[DFT-r2SCAN] Sb6O5F8 [P1] (remark: signs depend on the cell's orientation): second-harmonic coefficient (d14) = 0.45 pm/V, second-harmonic coefficient (d16) = -0.34 pm/V, second-harmonic coefficient (d23) = -0.24 pm/V, second-harmonic coefficient (d12) = -0.21 pm/V
[DFT-r2SCAN] zinc-blende CdSe [F-43m] (remark: signs depend on the cell's orientation): second-harmonic coefficient (d14) = 34.9 pm/V
[DFT-r2SCAN] VZn2N3 [Cmc21] (remark: signs depend on the cell's orientation): second-harmonic coefficient (d33) = 62.8 pm/V, second-harmonic coefficient (d31) = -26.5 pm/V, second-harmonic coefficient (d32) = -21.5 pm/V
[DFT-r2SCAN] Ba2NO6H3 [P-62m] (remark: signs depend on the cell's orientation): second-harmonic coefficient (d11) = 0.16 pm/V
[DFT-r2SCAN] CuBS2 [P21] (remark: signs depend on the cell's orientation): second-harmonic coefficient (d16) = 67.1 pm/V, second-harmonic coefficient (d22) = -46.7 pm/V, second-harmonic coefficient (d23) = 44.8 pm/V, second-harmonic coefficient (d14) = -17.8 pm/V
[DFT-r2SCAN] Ga4HgP4Se [R3m] (remark: signs depend on the cell's orientation): second-harmonic coefficient (d33) = 85.3 pm/V, second-harmonic coefficient (d22) = -54.3 pm/V, second-harmonic coefficient (d31) = -40.3 pm/V
[DFT-r2SCAN] ordered SiSe1.5S0.5 [Cm] (remark: signs depend on the cell's orientation): second-harmonic coefficient (d11) = -2.24 pm/V, second-harmonic coefficient (d33) = 0.15 pm/V, second-harmonic coefficient (d31) = -0.14 pm/V, second-harmonic coefficient (d32) = -0.06 pm/V, second-harmonic coefficient (d12) = -0.01 pm/V, second-harmonic coefficient (d13) = 0.00 pm/V
[DFT-r2SCAN] ordered Sn0.5Ge0.5S [Pmn21] (remark: signs depend on the cell's orientation): second-harmonic coefficient (d31) = 111 pm/V, second-harmonic coefficient (d33) = 51.2 pm/V, second-harmonic coefficient (d32) = 10.8 pm/V